Within GGA-PBEsol, Nb2TaZrN4 (Pmm2, orthorhombic) (biaxial ε∥ = -1.2%, (001) plane) is found to have a lattice constant a of 2.965 Å, a lattice constant b of 5.438 Å, a lattice constant c of 5.241 Å, a density of 10.10 g/cm³, a mean distance to the nearest neighbour of 2.183 Å and a shortest distance from Ta to its first shell of neighbours of 2.184 Å.
NiKNaF4 (I4mm, tetragonal) (biaxial ε∥ = -1.2%, (001) plane) was studied in GGA-PBEsol, where its lattice constant a equals 3.909 Å, its lattice constant c equals 12.46 Å, its density equals 3.433 g/cm³, its mean distance to the nearest neighbour equals 2.106 Å, its shortest distance from Na to its first shell of neighbours equals 2.419 Å and its longest distance from Na to its first shell of neighbours equals 2.771 Å.